Simulation summary

Formula; Symmetry; Method; Result
NaBi(IO3)4; Cc; r2SCAN+rVV10; "average net Bader charge per Na atom 0.90 e; average net Bader charge per Bi atom 2.16 e; average net Bader charge per I atom 2.70 e; average net Bader charge per O atom -1.16 e"
Au3Zn5; C2/m; r2SCAN meta-GGA; "average net Bader charge per Au atom -0.81 e; average net Bader charge per Zn atom 0.49 e"
ZrTi2Se4; C2/m; r2SCAN meta-GGA; "average net Bader charge per Zr atom 1.73 e; average net Bader charge per Ti atom 1.48 e; average net Bader charge per Se atom -1.17 e"
Sc3Bi2Te; C2/m; r2SCAN+rVV10; "average net Bader charge per Sc atom 1.55 e; average net Bader charge per Bi atom -1.60 e; average net Bader charge per Te atom -1.43 e"
LiDySe2; R-3m; r2SCAN meta-GGA; "average net Bader charge per Li atom 0.91 e; average net Bader charge per Dy atom 1.88 e; average net Bader charge per Se atom -1.40 e"
MgI2·2H2O; C2/m; r2SCAN+rVV10; "average net Bader charge per Mg atom 1.74 e; average net Bader charge per O atom -1.32 e; average net Bader charge per H atom 0.61 e; average net Bader charge per I atom -0.77 e"
BiSc6Te5; C2/m; r2SCAN+rVV10; "average net Bader charge per Bi atom -1.63 e; average net Bader charge per Sc atom 1.52 e; average net Bader charge per Te atom -1.49 e"
YTi3Bi4; Fmmm; r2SCAN meta-GGA; "average net Bader charge per Y atom 1.58 e; average net Bader charge per Ti atom 0.91 e; average net Bader charge per Bi atom -1.07 e"
Ta4Ir5; I4/mmm; r2SCAN meta-GGA; "average net Bader charge per Ta atom 1.19 e; average net Bader charge per Ir atom -0.95 e"
AgHg(CO3)2; C2/c; r2SCAN meta-GGA; "average net Bader charge per Ag atom 1.08 e; average net Bader charge per Hg atom 1.24 e; average net Bader charge per C atom 2.37 e; average net Bader charge per O atom -1.18 e"
CsBaPaS4; I4mm; r2SCAN+rVV10; "average net Bader charge per Cs atom 0.80 e; average net Bader charge per Ba atom 1.57 e; average net Bader charge per Pa atom 2.32 e; average net Bader charge per S atom -1.17 e"
LaNiAuAl5; Imm2; r2SCAN meta-GGA; "average net Bader charge per La atom 1.48 e; average net Bader charge per Ni atom -3.38 e; average net Bader charge per Au atom -3.66 e; average net Bader charge per Al atom 1.11 e"
La2Pt6SiB; I4mm; r2SCAN meta-GGA; "average net Bader charge per La atom 1.72 e; average net Bader charge per Pt atom -0.90 e; average net Bader charge per Si atom 1.68 e; average net Bader charge per B atom 0.29 e"
YMg2Al5; I4/mmm; r2SCAN meta-GGA; "average net Bader charge per Y atom 1.29 e; average net Bader charge per Mg atom 1.50 e; average net Bader charge per Al atom -0.86 e"
layered perovskite lanthanum dititanate; P2_1; r2SCAN meta-GGA; "average net Bader charge per La atom 2.20 e; average net Bader charge per Ti atom 2.30 e; average net Bader charge per O atom -1.29 e"
Na4YNp3Se8; R-3m; r2SCAN+rVV10; "average net Bader charge per Na atom 0.86 e; average net Bader charge per Y atom 1.96 e; average net Bader charge per Np atom 1.78 e; average net Bader charge per Se atom -1.34 e"
Sc3ZrZn8; P3m1; r2SCAN meta-GGA; "average net Bader charge per Sc atom 1.43 e; average net Bader charge per Zr atom 1.04 e; average net Bader charge per Zn atom -0.67 e"
Sc3RhGa2; P4/mmm; r2SCAN meta-GGA; "average net Bader charge per Sc atom 1.47 e; average net Bader charge per Rh atom -1.77 e; average net Bader charge per Ga atom -1.31 e"
Fe3Co5; Amm2; r2SCAN meta-GGA; "average net Bader charge per Fe atom 0.18 e; average net Bader charge per Co atom -0.11 e"
ZnScInF6; P312; r2SCAN meta-GGA; "average net Bader charge per Zn atom 1.51 e; average net Bader charge per Sc atom 2.24 e; average net Bader charge per In atom 0.99 e; average net Bader charge per F atom -0.79 e"
KPaPuS4; Imma; r2SCAN+rVV10; "average net Bader charge per K atom 0.83 e; average net Bader charge per Pa atom 2.25 e; average net Bader charge per Pu atom 1.84 e; average net Bader charge per S atom -1.23 e"
C5H8O7P2S2; C2/c; r2SCAN+rVV10; "average net Bader charge per C atom -0.17 e; average net Bader charge per H atom 0.40 e; average net Bader charge per P atom 3.66 e; average net Bader charge per O atom -1.45 e; average net Bader charge per S atom 0.24 e"
BaIr2P2; I4/mmm; r2SCAN meta-GGA; "average net Bader charge per Ba atom 1.31 e; average net Bader charge per Ir atom -0.37 e; average net Bader charge per P atom -0.28 e"
Pd2ZrGa; Pmmn; r2SCAN meta-GGA; "average net Bader charge per Pd atom -0.83 e; average net Bader charge per Zr atom 1.69 e; average net Bader charge per Ga atom -0.03 e"